According to r2SCAN+U+rVV10, FeGaO3 (R-3) (remark: with a line 89% as strong at 318 cm⁻¹) has a strongest IR peak position of 451 cm⁻¹.